At the transition-state theory on rev-vdW-DF2//r2SCAN+rVV10 (no better than guessing on published processes) level, the initial uptake of HfCl4 after the inhibitor trimethoxy(propyl)silane (100 Pa; a full layer wherever it stays) on clean Cu(111) compared with amorphous SiO<sub>2</sub> with an OH density of 4.1 nm⁻² (p<sub>precursor</sub> = 10 Pa) (remark: this method missed its lab check on sticking probabilities; first steps on ideal surfaces, not a film's selectivity; one patch of a glass that a learned potential made; the limits are for a further step that takes 1 s or no time; the slab has a lower form; this approach missed its lab check on selectivity) shows a lower limit of log10 of the uptake rate on Cu(111) over that on SiO2 (150 °C) of -8.7, a lower limit of log10 of the uptake rate on Cu(111) over that on SiO2 (250 °C) of -9.8, a lower limit of log10 of the uptake rate on Cu(111) over that on SiO2 (350 °C) of -10.1, a upper limit of log10 of the uptake rate on Cu(111) over that on SiO2 (150 °C) of 0.1, a upper limit of log10 of the uptake rate on Cu(111) over that on SiO2 (250 °C) of 0.4 and a upper limit of log10 of the uptake rate on Cu(111) over that on SiO2 (350 °C) of 0.9.